Calculated properties

According to r2SCAN meta-GGA, Ag incorporated on the Ni sublattice (Ag_Ni) in Ni₂ZrSi₂ [No. 139] (1 in 10) has an electronic density of states near the Fermi level (within about 0.4 eV) of 0.527 states/eV per atom.
At the r2SCAN meta-GGA level, antiperovskite InSc₃N [No. 221] shows an electronic density of states near the Fermi level (within about 0.4 eV) of 0.459 states/eV per atom.
According to vdW-DF-C09, a neutral vacancy on the Au sublattice (V_Au) (site 1 of 4) in BiCu₄Au₈ [No. 12] (26-atom cell) has an electronic density of states near the Fermi level (within about 0.4 eV) of 0.340 states/eV per atom.
At the MS-B86bl level, P substituting for Se (site 1 of 3) in Cu3SbSe4 [Pmn21] (1 in 16) shows an electronic density of states near the Fermi level (within about 0.4 eV) of 0.341 states/eV per atom.
According to revTPSS, CsCl-type InRh has an electronic density of states near the Fermi level (within about 0.4 eV) of 0.499 states/eV per atom.
At the GGA-PBEsol level, neutral antisite Sb on the Au sublattice (Sb_Au) in Sn₂AuSb [No. 166] (28-atom cell) shows an electronic density of states near the Fermi level (within about 0.4 eV) of 0.451 states/eV per atom.
According to r2SCAN meta-GGA, Bi incorporated on the Au sublattice (Bi_Au) (6-fold site) in Au₃Ni₃Te₈ [No. 166] (1 in 6) has an electronic density of states near the Fermi level (within about 0.4 eV) of 0.582 states/eV per atom.
According to DFT-LDA, Zr₃MgN [No. 221] has an electronic density of states near the Fermi level (within about 0.4 eV) of 0.579 states/eV per atom.
According to HSEsol, a neutral Al-on-Mg antisite in Mg3Y3PtCuAl [P3] (27-atom cell) has an electronic density of states near the Fermi level (within about 0.4 eV) of 0.526 states/eV per atom.
At the r2SCAN meta-GGA level, Sn₄Ga₂In₂Sr₅Ba [No. 5] shows an electronic density of states near the Fermi level (within about 0.4 eV) of 0.296 states/eV per atom and a mixing energy relative to Ba₃InGaSn₂ and Sr₃InGaSn₂ in the Imm2 structure of 8.535 meV per atom.
At the HSE06 hybrid DFT level, a neutral vacancy on the Ta sublattice (V_Ta) (site 2 of 2) in PtTa [No. 51] (24-atom cell) shows an electronic density of states near the Fermi level (within about 0.4 eV) of 0.454 states/eV per atom.
According to r2SCAN meta-GGA, Sb substituting for Ta in Ta2Co [I4/mcm] (1 in 16) has an electronic density of states near the Fermi level (within about 0.4 eV) of 0.881 states/eV per atom.